formula & symmetry & system & theory & remark & result \\
\hline
beta-gallium(III) oxide & - & Ca_Ga-v_O, O site: 3-fold Ga coordination, mean distance 1.91 Å, Ga site: 6-fold O coordination, mean distance 2.00 Å, net moment 1 μB (q = +2) and 0 μB (q = +1), metastable geometry for q = +2 & HISS & the host also self-traps holes; such barriers missed their lab check, and real ones can be far lower & classical capture barrier from the configuration-coordinate curves (hole capture at charge +1) 0.05 eV; Marcus capture barrier (hole capture at charge +1) 0.06 eV \\
hafnia (HfO2) & Pca2_1 & C_O-Zr_Hf, charge -1, spin 1/2, on the O site with 4 Hf at a mean 2.18 Å, about C1 symmetry, nucleus: O with 3 Hf at 2.02 to 2.16 Å, 2.84 Å from the atom with the most spin & HSE06 & this charge is never the stable one; the electron may be partly the host's own & principal ¹⁷O hyperfine value (smallest in size) -3.63 MHz; principal ¹⁷O hyperfine value (middle in size) -3.75 MHz; principal ¹⁷O hyperfine value (largest in size) -11.9 MHz; core-polarization part of the isotropic ¹⁷O hyperfine coupling 2.04 MHz \\
bare Ir(111) & - & N atom (in C8H20N2Si; bonded to H, C and Si, and to Ir of the surface) of reacted SiH2(NHtBu)2 (split into C8H20N2Si (on Ir) and 2 × H (on Ir)), coverage 0.63 per nm² & r²SCAN on r²SCAN+rVV10 geometries & other products may be lower & Bader charge of N (ground state) -1.41 e; Bader charge of N (with the core hole, counting its charge) -1.34 e; adsorbate's gain of Bader electrons with the core hole (which overstates the charge transfer) 0.72 \\
ZnSnO3 with an amorphous structure & - & reaction Sn-O + H2 → Sn-H + H-O of one molecule with one Sn-O bond, one typical bond, r(Sn–O) = 2 Å, CN(attacked Sn) = 5 O, CN(leaving O) = 2 Sn + 1 Zn, θ at O = 126°, 132° relative to the bond & PBE0-D3(BJ) on r²SCAN+rVV10 geometries & a learned potential made the glass; reducing the cations instead may be far more favourable; the attacked bond doesn't fully break & computed gap of the cell at Γ (at the transition state) 2.84 eV; computed gap of the cell at Γ (in the product) 3.05 eV \\
the reaction CH2C* → CHC* + H* on Al-terminated NiAl(100) & - & - & optB88-vdW//rev-vdW-DF2 & the same calculation in rev-vdW-DF2 missed its lab check & activation barrier from the adsorbed reactant 0.88 eV \\
amorphous SiOCN containing 11 atomic percent hydrogen (modeled as Si40O40N18C10H14) & - & reaction Si-C + CH3OH → Si-OCH3 + H-C of one molecule with one Si-C bond, mean value for 3 representative bonds & PBE0-D3(BJ) on r²SCAN+rVV10 geometries & barely checked against measurements; the glass is a bond-switching model; probably about 0.2 eV too low, to judge by coupled cluster on molecules & transition-state energy (relative to the free gas and the empty glass) 2.36 eV; activation barrier (from the molecule's lowest state beside the bond) 2.87 eV \\
6L WS2 stacked AbA CaC AbA CaC AbA BcB & - & stacking listed bottom to top, anions in uppercase & r²SCAN+rVV10 & not checked against measurements & share of the valence band maximum on layer 6 from the bottom 6 %; conduction band minimum relative to the vacuum above (at 0.53 of the way from Γ to K) -4.151 eV; share of the conduction band minimum on layer 1 from the bottom 6 %; share of the conduction band minimum on layer 2 from the bottom 22 %; share of the conduction band minimum on layer 3 from the bottom 25 %; share of the conduction band minimum on layer 4 from the bottom 30 % \\
aluminum nitride (AlN) & P6_3mc & cleavage along the (10-14) plane, wurtzite, cleaved between planes 0.38 Å apart, Al-terminated on both faces & r2SCAN & - & rigid separation energy (at a rigid opening of 0.15 Å) 0.222 J/m²; rigid separation energy (at a rigid opening of 0.3 Å) 0.760 J/m²; rigid separation energy (at a rigid opening of 0.45 Å) 1.468 J/m²; rigid separation energy (at a rigid opening of 0.6 Å) 2.251 J/m²; rigid separation energy (at a rigid opening of 0.8 Å) 3.302 J/m²; rigid separation energy (at a rigid opening of 1.05 Å) 4.506 J/m² \\
polar orthorhombic (Pca21) ZrO2 with Al on 6.25% of the cation sites and H on 3.12% of the anion sites & - & stress-free, one quasi-random Zr30Al2O62H2 cell, uniform polarization reversal through the tetragonal structure & PBEsol & not checked against measurements & switching barrier 44.5 meV per formula unit; energy of the reversed state relative to the start, with the dopants left in place 32.8 meV per formula unit; spontaneous polarization (half the charge switched along c) 49.3 μC/cm² \\
amorphous In-Ga-Zn oxide (In:Ga:Zn = 1:3:2) & - & hydroxyl's O at interstitial H (charge +1) & r²SCAN with a full core hole & such values missed their lab check; a learned potential made the glass; some sites include a lasting rearrangement of the glass & shift of the onset of the O K-edge absorption (relative to the same atom without the defect, mean over the 4 sites where it's bonded to 1 In, 1 Ga and 1 Zn) 1.65 eV; shift of the onset of the O K-edge absorption (relative to the same atom without the defect, mean over the 3 sites where it's bonded to 1 In and 1 Zn) 1.86 eV; shift of the onset of the O K-edge absorption (relative to the same atom without the defect, mean over the 5 sites where it's bonded to 1 In and 2 Zn) 1.94 eV; shift of the centroid of the O K-edge absorption (relative to the same atom without the defect, mean over 35 sites) 0.86 eV; shift of the centroid of the O K-edge absorption (relative to the same atom without the defect, lowest of 35 sites) 0.35 eV; shift of the centroid of the O K-edge absorption (relative to the same atom without the defect, highest of 35 sites) 1.40 eV \\
SiHCl2 adsorbed on Ru/Si-terminated CsCl-type RuSi(110) precovered with 16.5 Ru per nm² & - & 0.97 nm² of surface per periodic cell & optB88-vdW//rev-vdW-DF2 & the same calculation in rev-vdW-DF2 missed its lab check on clean surfaces; the surface itself rearranges; the program warned about an electronic state; an adsorbed state may be short-lived & formation energy (against HCl(g), SiH4(g) and H2(g)) -3.77 eV; change in adsorption energy from the clean surface (positive if weaker) -0.71 eV \\
the product complex of the gas-phase abstraction CoCl2 + SiCl3 → CoCl + SiCl4 & - & triplet & ωB97X-D3(BJ) & - & net spin population on the first reactant's atoms 2.03 \\
rutile SnO2 & P42/mnm & Cr on Sn's site, charge 0, spin 1, about D2h symmetry, nucleus: Sn with 6 O at 2.05 to 2.08 Å, 3.16 Å from the atom with the most spin, mean of 2 alike & r²SCAN on HSE06 geometries & the isotropic part lacks core polarization & isotropic ¹¹⁹Sn hyperfine coupling a -245 MHz; axial ¹¹⁹Sn hyperfine coupling b (A∥ = a + 2b) -4.11 MHz \\
a free-standing (-111) film of 6 cation layers cut from monoclinic (P21/c) ZrO2 & - & bare, doped with 2 Ga for Zr and 1 O vacancy per 44 Å² cell, dopants in the second cation layer & one-shot HSE06 on r²SCAN+rVV10 orbitals and geometries & not checked against measurements & solution energy (taking up β-Ga2O3 and giving off monoclinic ZrO2) 1.013 eV per Ga \\
rhombohedral LAO & - & point defect v_Al, total spin moment of 2 μB in the +1 charge state and 1 μB in the 0 charge state, with a metastable structure in the 0 charge state & HSE06 & the same atoms are lower as another defect; such values missed their lab check & emission width at 0 K (electron capture at charge +1) 0.57 eV \\
outward O diffusion at Ru(10-10) & - & surface coverage of 14.4 O atoms per nm², 10 per supercell, most weakly adsorbed atom going from its most favorable site no deeper than 2.15 Å to its most favorable surface site, the rest left on the surface & r²SCAN+rVV10 + harmonic transition-state theory on rescaled rev-vdW-DF2 geometries and vibrations & not checked against measurements & log10 of the rate constant in s⁻¹ (200 °C) 4.9; log10 of the rate constant in s⁻¹ (300 °C) 6.4; log10 of the rate constant in s⁻¹ (400 °C) 7.4 \\
In-Ga-Zn oxide (amorphous, 5:1:6 metal atomic ratio) & - & O atom (bonded to 2 In and 2 Zn at 1.97 to 2.24 Å), quenched, defect-free, sample ID 6 & r2SCAN & such values missed their lab check; a learned potential made the glass & quadrupole coupling C_Q of ¹⁷O 1.88 MHz; field-gradient asymmetry η 0.81 \\
amorphous indium gallium oxide with an atomic In:Ga ratio of 3:1 & - & In atom (bonded to 6 O at 2.08 to 2.34 Å), quenched, defect-free, sample ID 6 & r2SCAN & such values missed their lab check, which had only other elements; a learned potential made the glass & quadrupole coupling C_Q of ¹¹⁵In 115 MHz; field-gradient asymmetry η 0.75 \\
amorphous In-Ga-Zn oxide (In:Ga:Zn = 1:3:6) & - & O atom (bonded to 2 Ga and 2 Zn; 3.18 Å from the defect) at an O vacancy holding two H (charge +2; as one H on metal and a hydroxyl; the missing O was bonded to 2 Ga and 1 Zn; nearest metals Ga at 1.8 Å, Ga at 1.9 Å, Zn at 2.6 Å, Zn at 3.2 Å and Ga at 3.4 Å) & HSE06 on r²SCAN geometries & such values missed their lab check; a learned potential made the glass & quadrupole coupling C_Q of ¹⁷O 2.45 MHz \\
hydroxylated monoclinic ZrO2(-111), with 2.3 terminal OH, 2.3 bridging OH and 2.3 H2O per nm² & - & reaction O-H* + SiH(NMe2)3 → O-SiH(NMe2)2* + HNMe2 (first ligand exchange), 1.33 nm² cell & rev-vdW-DF2//r²SCAN+rVV10 & r2SCAN+rVV10 missed its lab check on barriers & activation barrier (from the adsorbed state) 0.49 eV; transition-state energy (relative to the separated reactants) -0.22 eV; reverse barrier (from the adsorbed products) 1.15 eV; overall barrier (largest rise from any state to a later one, desorption included) 0.49 eV \\
Cl segregated to the coincidence interface between Ru(0001) and Ta-terminated TaN(0001) in the WC structure & - & solute coverage 1 atom per 1.01 nm², 16:13 coincidence cell, 13.9° rotation, TaN strained 2.2% and 2.2% & PBEsol & the same calculation in r2SCAN missed its lab check; an idealized interface, with no sites tried inside the TaN; the conductor would break within itself first & Rice-Wang change in the work of separation per solute atom (negative if embrittling) (solute on the TaN fracture surface) -5.97 eV \\
3C-silicon carbide & - & point defect Cl_C, charge state +3 & HSE06 (partly with r²SCAN force constants) + T-matrix & not checked against measurements; the defect's scattering is probably a little low; a charged defect's resonance can depend on the cell's size; from a small supercell, whose images affect the defect strongly & lowest resonant phonon-scattering frequency (sharp or broad, from the scattering phase shifts) 7.0 THz \\
amorphous In-Ga-Zn oxide (In:Ga:Zn = 1:1:4) & - & O atom (bonded to 1 In, 1 Ga and 2 Zn; 3.50 Å from the defect) at an O vacancy with one H 3.6 Å away (charge -1; as H on metal; the missing O was bonded to 2 In and 2 Zn; the metals nearest to the vacant site are In at 1.8 Å, In at 2.1 Å, Zn at 2.3 Å, Zn at 2.4 Å and In at 3.5 Å) & HSE06 on r²SCAN geometries & such values missed their lab check; a learned potential made the glass; it may ionize in a larger cell; metals trap two of the electrons, and in HSE06 such forms are almost never as stable as charge +1 & quadrupole coupling C_Q of ¹⁷O 2.69 MHz \\
gaseous FeCpMe(CO)2⁻ & - & doublet, anion of: dicarbonyl(cyclopentadienyl)(methyl)iron & ωB97M-V//ωB97X-D3(BJ) & - & electronic energy of the quartet relative to the doublet 0.20 eV \\